Computed values

formula & symmetry & functional & result \\
\hline
La$_{2}$Pt$_{3}$InAl$_{4}$ & P$\bar{4}$m2, no. 115 & DFT (r2SCAN) & ε$_{1}$ at 633 nm -3.4; ε$_{2}$ at 633 nm 14 \\
Ba$_{2}$Ca$_{2}$Sb$_{2}$F & I4/mmm, no. 139 & r2SCAN+rVV10 & volume-normalised absorption cross-section of a small spherical particle in water over 400–700 nm 8.2 μm²/μm³; volume-normalised absorption cross-section of a small spherical particle in water over 700–1350 nm 3.5 μm²/μm³ \\
Y$_{2}$HfCo$_{9}$ & R$\bar{3}$m, no. 166 & DFT (r2SCAN) & plasma frequency 3.07 eV; v$_{F}$,rms 2.10 ×10⁵ m/s; interconnect figure of merit ρλ 14.8 ×10⁻¹⁶ Ω m²; minimum plasma energy ħω_p 2.72 eV; maximum plasma frequency 3.67 eV; ρλ along the most favorable axis 12.4 ×10⁻¹⁶ Ω m² \\
CeOs$_{4}$As$_{12}$ & Im$\bar{3}$, no. 204 & DFT (r2SCAN) & ⟨V$_{Bader}$⟩(Ce) 20.2 Å^3; ⟨V$_{Bader}$⟩(Os) 18.1 Å^3; ⟨V$_{Bader}$⟩(As) 18.4 Å^3 \\
SrNi3Ge2 & C2/m & DFT (r2SCAN) & partial DOS of Sr 4d states at E$_{F}$ per eV and Sr atom 0.47; partial DOS of Ni 3d states at E$_{F}$ per eV and Ni atom 0.77; partial DOS of Ge 4s states at E$_{F}$ per eV and Ge atom 0.037; partial DOS of Ge 4p states at E$_{F}$ per eV and Ge atom 0.46 \\
KCuF4 & P21/c & DFT (r2SCAN) & electron mass parallel to the b-axis 1.8 mₑ; effective electron mass at 4° to the c direction 7.6 mₑ; effective electron mass at 4° to the a* axis 23 mₑ \\
NaMgPuCl$_{6}$ & P$\bar{3}$1c, no. 163 & r2SCAN+U & net magnetization 0.6 μB/atom \\
BaYPt$_{2}$Zn$_{2}$ & P$\bar{3}$m1, no. 164 & DFT (r2SCAN) & hyperbolic spectral bandwidth Δ(ħω) 0.00 eV; mean imaginary part of the interband dielectric function from 800 to 2500 nm 24 \\
LaAgAl$_{3}$ & Cmcm, no. 63 & DFT (r2SCAN) & electron occupation of the 3p subshell per aluminum atom 2.2; occupied Al 3p band center relative to the Fermi level -2.96 eV \\
CePaS$_{4}$ & I4$_{1}$/amd, no. 141 & DFT (r2SCAN) & cell volume per atom 24 Å^3/atom \\
V5Mo & P-3m1 & DFT (r2SCAN) & mean net atomic charge of V from Bader analysis 0.23 e; mean net atomic charge of Mo from Bader analysis -1.13 e \\
La$_{3}$Ru$_{2}$Zn & P4/mmm, no. 123 & DFT (r2SCAN) & DOS(E$_{F}$) 0.78 per eV per atom \\
Sr2PtGa3 & P-6m2 & DFT (r2SCAN) & theoretical band gap with SOC 0.00 eV \\
ScTe$_{5}$ & Cm, no. 8 & r2SCAN+rVV10 & electron occupation of the 3d subshell per scandium atom 1.8; occupied Sc 3d band center relative to the Fermi level -2.22 eV; electron occupation of the 5s subshell per tellurium atom 1.9; occupied Te 5s band center relative to the Fermi level -11.28 eV; electron occupation of the 5p subshell per tellurium atom 4.2; occupied Te 5p band center relative to the Fermi level -2.96 eV \\
Gd$_{2}$O$_{2}$IBr & P4mm, no. 99 & r2SCAN+rVV10 & d$_{NN}$(Gd–O) 2.27 Å; d$_{NN}$(Gd–Br) 3.20 Å; d$_{NN}$(Gd–I) 3.35 Å \\
Ta$_{2}$Nb$_{2}$Rh & I4/mmm, no. 139 & DFT (r2SCAN) & electric field gradient V$_{zz}$ at Ta 2.97 ×10²¹ V/m²; Ta quadrupolar asymmetry parameter η$_{Q}$ 0.00; abs(C$_{Q}$) for Ta 227 MHz; frequency of the uppermost Ta NQR line 48.7 MHz; electric field gradient V$_{zz}$ at Nb 4.36 ×10²¹ V/m²; Nb quadrupolar asymmetry parameter η$_{Q}$ 0.00 \\
BeSn$_{2}$F$_{6}$ & C2/c, no. 15 & r2SCAN+rVV10 & ⟨V$_{Bader}$⟩(Be) 1.3 Å^3; ⟨V$_{Bader}$⟩(Sn) 22.2 Å^3; ⟨V$_{Bader}$⟩(F) 14.7 Å^3 \\
YZn$_{2}$Ge & P4/mmm, no. 123 & DFT (r2SCAN) & electric field gradient V$_{zz}$ at Ge 16.1 ×10²¹ V/m²; Ge quadrupolar asymmetry parameter η$_{Q}$ 0.00; abs(C$_{Q}$) for Ge 76.2 MHz; frequency of the uppermost Ge NQR line 12.7 MHz \\
Ti$_{2}$NbPd & P4/mmm, no. 123 & DFT (r2SCAN) & bulk resistivity times mean free path along the axis where the product is largest 15.0 ×10⁻¹⁶ Ω m² \\
Zr6Rh2N & C2/m & DFT (r2SCAN) & electric field gradient V$_{zz}$ at Rh 12.7 ×10²¹ V/m²; Rh quadrupolar asymmetry parameter η$_{Q}$ 0.50; electric field gradient V$_{zz}$ at N -0.68 ×10²¹ V/m²; N quadrupolar asymmetry parameter η$_{Q}$ 0.51; abs(C$_{Q}$) for N 0.334 MHz; frequency of the uppermost N NQR line 0.293 MHz \\
Fr$_{3}$CoF$_{6}$ & P$\bar{1}$, no. 2 & hybrid DFT (HSE06) & theoretical minimum direct band gap 4.20 eV; theoretical band gap with SOC 4.14 eV \\
VMoSi & P$\bar{6}$2m, no. 189 & DFT (r2SCAN) & imaginary part of the dielectric constant due to interband transitions at 3 eV 23; imaginary part of the dielectric constant due to interband transitions at 5 eV 11 \\
La$_{3}$MgPd$_{8}$ & R3m, no. 160 & DFT (r2SCAN) & nearest-neighbour Pd–Pd distance 2.71 Å; d$_{NN}$(Mg–Pd) 3.01 Å; d$_{NN}$(La–Pd) 3.07 Å \\
La$_{2}$InSn$_{8}$ & P4/mmm, no. 123 & DFT (r2SCAN) & shear modulus 17.1 GPa; E-modulus 45.9 GPa; transverse contraction ratio 0.34; theoretical density 7.01 g/cm^3; B 48.5 GPa; universal elastic anisotropy (A$_{U}$) 1.1 \\